1. Mg6SeTe5 (R3), +2% biaxial strain in the (10-10) plane: GGA-PBEsol lowest optical phonon frequency at Γ (imaginary shown as negative) 39.00 cm⁻¹
2. monoclinic AlRhBr6 (#5), in the RhAlCl6 lattice: HSE06+D3 lowest optical phonon frequency at Γ (imaginary shown as negative) 82.07 cm⁻¹
3. tetragonal Ga2TiMg (#123), +1.6% strain applied along the [001] axis: r²SCAN lowest optical phonon frequency at Γ (imaginary shown as negative) 146.6 cm⁻¹
4. Cd4Zn3S6Se (R3m), at 2 GPa: r²SCAN lowest optical phonon frequency at Γ (imaginary shown as negative) 22.67 cm⁻¹
5. orthorhombic Mg2BaO3 (#71), under 8 GPa pressure: r2SCAN+D3(BJ) lowest optical phonon frequency at Γ (imaginary shown as negative) 133.7 cm⁻¹, mean electronic dielectric constant ε_∞ 3.561, direction-averaged n(0) 1.887
6. tetragonal Ni8Re (#139): MACE-MPA-0 (machine-learned potential) lowest optical phonon frequency at Γ (imaginary shown as negative) 136.8 cm⁻¹
7. tetragonal PtMg (#123): HSEsol lowest optical phonon frequency at Γ (imaginary shown as negative) 248.3 cm⁻¹
8. orthorhombic Ga2BP3 (#36), -0.75% strain applied along the [010] axis: GGA-PBEsol lowest optical phonon frequency at Γ (imaginary shown as negative) 94.95 cm⁻¹, mean electronic dielectric constant ε_∞ 10.97, direction-averaged n(0) 3.312
9. Sc2SSeH2 (P-3m1): GGA-PBEsol lowest optical phonon frequency at Γ (imaginary shown as negative) 155.8 cm⁻¹
10. orthorhombic InNa3P2 (#72): r²SCAN lowest optical phonon frequency at Γ (imaginary shown as negative) -29.42 cm⁻¹, mean electronic dielectric constant ε_∞ 6.632, direction-averaged n(0) 2.575
11. rhombohedral ordered Ba0.5Sr0.5Te (#160): PET-MAD-S 1.6 (machine-learned potential) lowest optical phonon frequency at Γ (imaginary shown as negative) 75.00 cm⁻¹, isotropic average of the lattice thermal conductivity tensor at 300 K 3.429 W m⁻¹ K⁻¹, κ_L (⊥ c, 300 K) 3.163 W m⁻¹ K⁻¹, lattice thermal conductivity parallel to c (300 K) 3.959 W m⁻¹ K⁻¹, average lattice thermal conductivity of the isotopically pure crystal at 300 K 3.492 W m⁻¹ K⁻¹
12. hexagonal CaBaOS (#186): GGA-PBEsol lowest optical phonon frequency at Γ (imaginary shown as negative) 48.57 cm⁻¹, mean electronic dielectric constant ε_∞ 4.059, direction-averaged n(0) 2.015, extraordinary minus ordinary refractive index -0.012
13. tetragonal Au3Hf2Mg (#123), under 10 GPa pressure: r²SCAN lowest optical phonon frequency at Γ (imaginary shown as negative) 61.97 cm⁻¹
14. cubic InNi3 (#221): HSE lowest optical phonon frequency at Γ (imaginary shown as negative) 147.2 cm⁻¹
15. L12 FeNi3: r²SCAN lowest optical phonon frequency at Γ (imaginary shown as negative) 215.6 cm⁻¹
16. rhombohedral ZnAgSH (#166): PET-MAD-S 1.6 (machine-learned potential) lowest optical phonon frequency at Γ (imaginary shown as negative) -94.02 cm⁻¹
17. triclinic AuTeH (#2): rev-vdW-DF2 lowest optical phonon frequency at Γ (imaginary shown as negative) 38.19 cm⁻¹
18. hexagonal titanium(II) selenide (#187): CHGNet 0.3.0 (machine-learned potential) lowest optical phonon frequency at Γ (imaginary shown as negative) 182.4 cm⁻¹
19. rhombohedral ordered Mg0.25Cd0.75Se (#160): GGA-PBEsol lowest optical phonon frequency at Γ (imaginary shown as negative) 27.56 cm⁻¹
20. InBiS3 (Cmc21): HSE06+D3(BJ) lowest optical phonon frequency at Γ (imaginary shown as negative) 18.76 cm⁻¹
21. tetragonal AgPt4Cd3 (#139): GGA-PBEsol lowest optical phonon frequency at Γ (imaginary shown as negative) 72.46 cm⁻¹
22. monoclinic Ga2InSc2N5 (#12): r²SCAN lowest optical phonon frequency at Γ (imaginary shown as negative) 35.63 cm⁻¹
23. tetragonal Sr2OTe (#129): MACE-MPA-0 (machine-learned potential) lowest optical phonon frequency at Γ (imaginary shown as negative) 47.75 cm⁻¹
24. hexagonal tricopper phosphide (#182): GGA-PBEsol lowest optical phonon frequency at Γ (imaginary shown as negative) -86.67 cm⁻¹